First-principles data

Formula & Symmetry & Functional & Remark & Lowest optical phonon frequency at Γ (imaginary shown as negative) [1/cm] \\
\hline
F$_6$Li$_2$Te & No. 162 & PBEsol & doubtful & 60.06 \\
BaMgAuZn & R3m & PBEsol & - & 57.82 \\
Al$_4$FeMn & No. 123 & PBEsol & - & 161.8 \\
CrRuTa$_6$ & No. 139 & PBEsol & - & 113.0 \\
Cl$_2$F$_2$Fr$_2$Hg & No. 139 & PET-MAD-S 1.6 (machine-learned potential) & - & 54.36 \\
AgW$_5$ & No. 65 & PBEsol & - & 52.09 \\
Nb2Ru3In & P4/mmm & PET-OMAD-S (machine-learned potential) & - & 90.32 \\
CoGeMn & No. 189 & PBEsol & - & 83.96 \\
AgHf$_2$Nb & No. 123 & SevenNet-l3i5 (machine-learned potential) & doubtful: it relaxed to a cell whose proportions differ from the given one's by over 8% & 77.79 \\
IrNi$_4$Zn$_5$ & No. 123 & PET-OMat-S (machine-learned potential) & - & 67.37 \\
GaSbTe$_3$ & No. 11 & rVV10 & - & 20.02 \\
Cu$_2$GaRhSc$_4$ & No. 166 & PET-OMat-S (machine-learned potential) & - & 80.80 \\
MgSc6Cu5 & Cmmm & PBEsol & - & 46.18 \\
Sc4InGeC2 & P-6m2 & MACE-MPA-0 (machine-learned potential) & - & 51.23 \\
In$_5$Rh$_2$Zn & No. 84 & PET-OMAD-S (machine-learned potential) & - & 42.15 \\
Mn$_5$Ti$_4$W & No. 123 & PBEsol & - & 55.59 \\
MgMnRhPt & F-43m & MACE-MPA-0 (machine-learned potential) & - & 148.5 \\
AlHfNbO$_6$ & No. 102 & PBEsol & - & 44.65 \\
AuNb & No. 123 & PET-OMat-S (machine-learned potential) & - & 119.6 \\
CoPdZr$_4$ & No. 124 & PET-OMat-S (machine-learned potential) & - & 79.07 \\
Ni$_2$Ti$_3$W & No. 123 & EAM (force field) & doubtful: it relaxed to a cell whose proportions differ from the given one's by over 8% & 103.3 \\
Au$_2$CuTa & No. 123 & PET-OMat-S (machine-learned potential) & - & 75.98 \\
MgAuSb & F-43m & PBEsol & - & 123.4 \\
MgRu$_2$Sn$_2$ & No. 127 & PBEsol & - & 57.56 \\